Computed values

O-substituted TiN(100) (5.6 O per nm² on N sites), initially bare, recoil ejection of TiO2 from the surface, TiO2 (bridging ligands included) given a 17.42 eV kick normal to and out of the surface, 3 Ti-N and 8 O-Ti bonds to the surface, Ti lying 0.27 Å below the top atom, 0.71 nm² lateral cell, 0 K, one MD run
functional: r2SCAN molecular dynamics
sum of the sphere-projected local magnetic moments on the TiO2 at 8.35 fs: 0.00 Bohr magnetons
sum of the sphere-projected local magnetic moments on the TiO2 at 17.23 fs: 0.98 Bohr magnetons
sum of the sphere-projected local magnetic moments on the TiO2 at 26.5 fs: 1.05 Bohr magnetons
sum of the sphere-projected local magnetic moments on the TiO2 at 36.37 fs: 0.83 Bohr magnetons
sum of the sphere-projected local magnetic moments on the TiO2 at 50.58 fs: 0.31 Bohr magnetons
sum of the sphere-projected local magnetic moments on the TiO2 at 63.08 fs: 0.68 Bohr magnetons